Relaxed structures from a DFT study of the reaction CH3* + H* → CH4(g) (recombinative desorption) at two top atoms that face each other across a trough (Ga-CH3 and Sb-H) on otherwise clean GaSb(110)

They can include metastable forms and reference structures, such as a clean host or a free molecule. Learned potentials proposed many of the starting structures, and made any amorphous part.

A slab (CGa30H16Sb30), relaxed in r2SCAN+rVV10 with the first 24 atoms held:
77
Lattice="12.9505 0 0 0 12.2098 0 0 0 25" pbc="T T F"
H 2.158 3.586 6
H 6.475 3.586 6
H 10.792 3.586 6
H 2.158 9.691 6
H 6.475 9.691 6
H 10.792 9.691 6
H 0 0.906 6.123
H 4.317 0.906 6.123
H 8.634 0.906 6.123
H 0 7.011 6.123
H 4.317 7.011 6.123
H 8.634 7.011 6.123
Ga 0 0 7.404
Ga 4.317 0 7.404
Ga 8.634 0 7.404
Sb 2.158 4.579 7.404
Sb 6.475 4.579 7.404
Sb 10.792 4.579 7.404
Ga 0 6.105 7.404
Ga 4.317 6.105 7.404
Ga 8.634 6.105 7.404
Sb 2.158 10.684 7.404
Sb 6.475 10.684 7.404
Sb 10.792 10.684 7.404
Ga 2.158 2.977 9.524
Ga 6.485 2.98 9.523
Ga 10.784 2.978 9.523
Ga 2.167 9.055 9.489
Ga 6.466 9.068 9.513
Ga 10.794 9.069 9.513
Sb 8.634 1.44 9.577
Sb 4.322 1.455 9.569
Sb 12.947 1.453 9.569
Sb 0.001 7.544 9.583
Sb 4.318 7.531 9.592
Sb 8.631 7.556 9.575
Sb 2.165 4.475 11.718
Sb 6.488 4.49 11.703
Sb 10.78 4.496 11.703
Ga 0.003 6.007 11.723
Ga 4.325 6.015 11.746
Ga 8.63 6.041 11.721
Sb 2.163 10.58 11.657
Sb 6.477 10.563 11.713
Sb 10.784 10.568 11.709
Ga 4.331 12.104 11.681
Ga 8.628 12.107 11.706
Ga 12.94 12.093 11.676
Sb 4.34 1.525 13.78
Sb 8.617 1.473 13.832
Sb 12.947 1.51 13.771
Ga 2.216 8.963 13.757
Ga 10.77 3.02 13.92
Sb 12.948 7.527 13.902
Sb 8.617 7.554 13.907
Ga 6.415 9.062 13.922
Ga 10.794 9.079 13.926
Ga 2.165 3.055 13.986
Ga 6.493 3.081 13.964
Sb 4.338 7.43 13.958
Ga 8.64 11.702 15.522
Ga 4.578 11.828 15.513
Ga 12.715 11.815 15.5
Ga 0.038 5.493 15.589
Ga 8.592 5.519 15.587
Sb 2.17 10.719 15.808
Ga 4.298 5.897 16.164
Sb 2.196 4.236 16.322
Sb 10.785 4.245 16.282
Sb 6.427 4.267 16.306
Sb 6.532 10.348 16.311
Sb 10.752 10.35 16.317
H 2.152 9.693 17.163
C 4.227 7.106 17.736
H 3.278 7.647 17.743
H 5.045 7.828 17.719
H 4.297 6.517 18.653
